First-principles data

Within optB88-vdW, trigonal ZrW₂S₂Se₄ (P-3m1) (remark: without LO-TO splitting) is found to have a top optical phonon of 323 cm-1.
Within DFT-PBEsol, hexagonal Ca₂NI (P6₃/mmc) (at 0.5 gigapascals) (remark: without LO-TO splitting) is found to have a top optical phonon of 467 cm-1.